## amorphous Si$_{30}$B$_{15}$N$_{40}$H$_{15}$ (density 2.541 g/cm³)
r2SCAN+rVV10 results
remark: a learned potential made the glass
optical dielectric constant: 5.05
ε$_s$: 8.94